First-principles data

formula & space group & functional & density of states within about 0.2 eV of the Fermi energy [states/eV per atom] & mean Fermi velocity ⟨vF⟩ [10⁵ m/s] \\
\hline
trigonal ordered W0.5Mo0.5N & No. 164 & PBE+SOC & 0.453 & 7.094 \\